Calculated properties

- orthorhombic RuAl20Y11O48 (F222): DFT (r2SCAN) (remark: the magnetic order is undecided) magnetization M 0.04 μB/atom
- rhombohedral Sc2S (R-3m): r2SCAN+rVV10 magnetization M 0.00 μB/atom
- monoclinic VAl2Li3O6 (C2/m): DFT (r2SCAN) magnetization M 0.00 μB/atom
- tetragonal BaBrCl (P4/nmm): r2SCAN+rVV10 magnetization M 0.00 μB/atom
- Cu16Fe8GeSi7Se32 (C2): DFT (r2SCAN) magnetization M 0.00 μB/atom
- tetragonal Zn2Mg6La (P4/mmm): DFT (r2SCAN) magnetization M 0.00 μB/atom
- beta-YF3: r2SCAN0 magnetization M 0.00 μB/atom
- Ca23PdSn4O32 (Cmmm): r2SCANh (remark: the magnetic order is undecided) magnetization M 0.03 μB/atom
- tetragonal CuSmSb2 (P4/nmm): DFT (r2SCAN) (remark: 4f moments left out) magnetization M 0.00 μB/atom
- rhombohedral Sb3AsTe3 (R-3m): r2SCAN+D4 magnetization M 0.00 μB/atom
- tetragonal Mo4N3 (I4/mmm): DFT (r2SCAN) magnetization M 0.00 μB/atom
- tetragonal GaMn7N2 (P4/mmm): DFT (r2SCAN) (remark: the magnetic order is undecided) magnetization M 0.99 μB/atom [measured: Mn3.5Ga0.5N (alloy, perovskite, Pm-3m): saturation moment per atom = 0.143 μB (0 K)]
- cubic OsBaO3 (Pm-3m): DFT (r2SCAN) magnetization M 0.00 μB/atom
- monoclinic MoGdO4F (P2_1/c): r2SCAN+U (remark: the magnetic order is undecided) magnetization M 0.00 μB/atom
- orthorhombic Al6Cu5 (Immm): DFT (r2SCAN) magnetization M 0.00 μB/atom
- monoclinic Ti4CO5 (C2/m): DFT (r2SCAN) magnetization M 0.00 μB/atom
- hexagonal Zn3Cu (P6_3/mmc): DFT (r2SCAN) magnetization M 0.00 μB/atom
- V3GeC2 (P63/mmc): DFT (r2SCAN) magnetization M 0.00 μB/atom
- trigonal InSiTe3 (P-31m): DFT (r2SCAN) magnetization M 0.00 μB/atom
- scheelite-type LuAsO4: DFT (r2SCAN) magnetization M 0.00 μB/atom
- hexagonal SnPdLa (P-62m): DFT (r2SCAN) magnetization M 0.00 μB/atom
- CdBeSe2 (P-4m2): r2SCAN+rVV10 magnetization M 0.00 μB/atom
- Bi8NiGe7Se20 (P3m1): r2SCAN+rVV10 (remark: the magnetic order is undecided) magnetization M 0.06 μB/atom
- Nb5Si2As (I4/mcm): DFT (r2SCAN) magnetization M 0.00 μB/atom